Computed values

- KOsOCl4 (No. 12): HSE06+D3(BJ) (remark: doubtful: the k-mesh, or the interpolation on it, may be too coarse) maximum spin magnetic moment on a single atom 0.749 μ_B
- Na2HgMnCl6 (No. 146), spins ferromagnetic: r2SCAN E_f -1.52 eV per atom
- Ta2SnSe4 (No. 44): PBEsol calculated electronic band gap 0.00 eV
- AgF2H (No. 166): r2SCAN frequency of the lowest Γ-point optical mode (negative values denote imaginary frequencies) 114.9 cm-1
- Ti4WCu3 (P4/mmm): PBEsol+SOC total magnetic moment per atom 0.25 μB per atom
- NaLiH2S2 (No. 6): SevenNet-l3i5+D3(BJ) (machine-learned potential) volume per atom 16.2 Å3/atom
- Ti3HfSSe7 (Cm): rVV10 density of states within about 0.4 eV of the Fermi energy 0.339 states/eV per atom
- Sc5OsPd4 (No. 123): HISS calculated electronic band gap 0.00 eV